First-principles data

According to MACE-MPA-0+D3(BJ) (machine-learned potential), ScBr2I in C2/m has a softest optical mode frequency at q = 0 (negative if unstable) of 34.59 1/cm.
According to PET-MAD-S 1.6 (machine-learned potential), V$_{2}$Nb$_{2}$Ti$_{3}$N$_{7}$ in R3m, #160 has a softest optical mode frequency at q = 0 (negative if unstable) of 87.99 1/cm.
At the MACE-MPA-0 (machine-learned potential) level, NiCo$_{2}$Zr$_{3}$Si$_{3}$ in P3m1, #156 shows a softest optical mode frequency at q = 0 (negative if unstable) of 73.57 1/cm.
According to r2SCAN+D3(BJ), C$_{7}$H$_{10}$O$_{5}$ in P1, #1 (pressure: 1 GPa) has a softest optical mode frequency at q = 0 (negative if unstable) of 75.30 1/cm.
At the rVV10 level, C8H20AsLiO4 in C2/c (at 3 GPa) shows a softest optical mode frequency at q = 0 (negative if unstable) of 44.46 1/cm.
According to EAM (force field), Ag$_{4}$Ni$_{2}$PtCo in I4mm, #107 has a softest optical mode frequency at q = 0 (negative if unstable) of 91.48 1/cm.
According to MACE-MPA-0 (machine-learned potential), Co$_{2}$Ir$_{3}$Mo in C2/m, #12 has a softest optical mode frequency at q = 0 (negative if unstable) of 76.39 1/cm.
At the DFT (PBEsol) level, 6H-ZnS shows a softest optical mode frequency at q = 0 (negative if unstable) of 42.97 1/cm, an ε$_{∞}$ (isotropic average) of 6.047, a n$_{∞}$ (orientational average) of 2.459 and a birefringence n$_{∥}$ − n$_{⊥}$ relative to the optic axis of 0.009. In the lab, ZnS (phase not stated) shows an electronic permittivity of 5.2. In the lab, ZnS (wurtzite, P63mc) shows a size of the birefringence of 0.004 (single crystal, at 1400 nm). In the lab, ZnS (zincblende, F-43m) shows a refractive index of 2.25 (at 10600 nm).
At the DFT (PBEsol) level, ZnCdMg$_{3}$SeTe$_{4}$ in Cm, #8 shows a softest optical mode frequency at q = 0 (negative if unstable) of 31.06 1/cm.
According to DFT (PBEsol), ordered MnAl$_{0.5}$In$_{0.5}$ in P4/mmm, #123 has a softest optical mode frequency at q = 0 (negative if unstable) of 148.4 1/cm.
According to r2SCAN meta-GGA, Fe$_{2}$CrSi$_{3}$ in Cmmm, #65 has a softest optical mode frequency at q = 0 (negative if unstable) of 198.2 1/cm.
At the DFT (PBEsol) level, AlAuCu$_{2}$ in P4/mmm, #123 shows a softest optical mode frequency at q = 0 (negative if unstable) of 132.7 1/cm.
At the PET-OMat-S (machine-learned potential) level, TaZr2C in Cmmm shows a softest optical mode frequency at q = 0 (negative if unstable) of 129.2 1/cm.
At the MACE-MPA-0 (machine-learned potential) level, CdCePO in R$\bar{3}$m, #166 shows a softest optical mode frequency at q = 0 (negative if unstable) of 60.74 1/cm.
According to MACE-MPA-0 (machine-learned potential), Ru$_{3}$Mo$_{2}$ in I4/mmm, #139 has a softest optical mode frequency at q = 0 (negative if unstable) of -55.71 1/cm.
According to MACE-MPA-0 (machine-learned potential), Zn$_{4}$Pt$_{4}$RhIr$_{3}$Hf$_{4}$ in P$\bar{4}$3m, #215 has a softest optical mode frequency at q = 0 (negative if unstable) of 44.62 1/cm.
According to MACE-MPA-0 (machine-learned potential), Nb8Si in I4/mmm has a softest optical mode frequency at q = 0 (negative if unstable) of 88.40 1/cm.
According to PET-OMat-S (machine-learned potential), Ba$_{2}$ZnPBi in Cmc2$_{1}$, #36 has a softest optical mode frequency at q = 0 (negative if unstable) of 35.63 1/cm.
At the GFN1-xTB (tight binding) level, Pt$_{7}$Mo in I4/mmm, #139 shows a softest optical mode frequency at q = 0 (negative if unstable) of -77.59 1/cm.
According to PET-OMat-S (machine-learned potential), Hf$_{2}$CuBiN$_{4}$ in Cmcm, #63 has a softest optical mode frequency at q = 0 (negative if unstable) of -96.98 1/cm.
According to MACE-MPA-0 (machine-learned potential), Sc$_{2}$NAs in R$\bar{3}$m, #166 has a softest optical mode frequency at q = 0 (negative if unstable) of 151.6 1/cm.
At the HSE06 hybrid DFT level, Ga$_{2}$ZnCu in Cmcm, #63 shows a softest optical mode frequency at q = 0 (negative if unstable) of 57.97 1/cm.
According to MACE-MPA-0 (machine-learned potential), ZnCu$_{2}$GeSTe$_{3}$ in Cm, #8 has a softest optical mode frequency at q = 0 (negative if unstable) of 55.41 1/cm.
According to PET-OMAD-S (machine-learned potential), Nb$_{4}$Ta$_{2}$As$_{3}$N$_{3}$ in Cm, #8 has a softest optical mode frequency at q = 0 (negative if unstable) of 108.1 1/cm.
At the MACE-MPA-0 (machine-learned potential) level, Ir$_{2}$RuCr in P4/mmm, #123 shows a softest optical mode frequency at q = 0 (negative if unstable) of 107.1 1/cm.
At the HSE06 hybrid DFT level, α-NbO2 in I41/a (+1% biaxial strain in the (001) plane, other dimensions held) shows a softest optical mode frequency at q = 0 (negative if unstable) of 78.96 1/cm.
According to DFT (PBEsol), FeCo4Pd in P6/mmm has a softest optical mode frequency at q = 0 (negative if unstable) of 83.20 1/cm.
According to r2SCAN+rVV10, Ni$_{4}$PtPdMn$_{4}$ in P4/m, #83 has a softest optical mode frequency at q = 0 (negative if unstable) of 113.5 1/cm.
At the SevenNet-l3i5 (machine-learned potential) level, GaNi$_{2}$Co in P4/mmm, #123 ((001) plane strained biaxially by -3%) shows a softest optical mode frequency at q = 0 (negative if unstable) of 142.5 1/cm.
According to MACE-MPA-0 (machine-learned potential), Cu$_{2}$Au$_{3}$Ba in P6/mmm, #191 has a softest optical mode frequency at q = 0 (negative if unstable) of 52.63 1/cm.
At the PET-OMAD-S+D3(BJ) (machine-learned potential) level, C$_{6}$H$_{7}$NO$_{3}$ in P2$_{1}$/m, #11 (pressure: 6 GPa) shows a softest optical mode frequency at q = 0 (negative if unstable) of -95.73 1/cm.
At the SevenNet-l3i5 (machine-learned potential) level, HfY$_{2}$MgO$_{6}$ in R$\bar{3}$, #148 shows a softest optical mode frequency at q = 0 (negative if unstable) of 113.4 1/cm.